DFT results

Compound; Symmetry; Theory; Remark; Energy of mixing from PtAu and NiAu in the R-3m structure [meV/atom]
Ni3PtAu4; R-3m; DFT-LDA; doubtful: it includes the strain energy of another functional's geometry; -2.734